{"formula": "hexagonal SrP", "sg": "P-6m2, hexagonal", "xc": "LAK", "remark": "doubtful: it includes the strain energy of another functional's geometry", "formation energy [eV per atom]": -1.16}
{"formula": "cubic Hf₃Te", "sg": "Pm-3n, cubic", "xc": "PBEsol", "volume [Å³ per atom]": 20.7}